formula; space group; functional; calculated band gap [eV]
LaYNb2O8 (lanthanum yttrium niobium oxide); I-4; evGW0@r²SCAN; 6.26